First-principles data

Crystal; Theory; d_NN(Rh) at the step foot [Å]; Bader atomic charge at the step foot [e]; Hirshfeld spin moment, absolute value, at the step's foot [Bohr magnetons]
single copper adatom at the B-type step edge, with its triangular microfacet, on rhodium (111); PBEsol; 2.46; 0.16; 0.00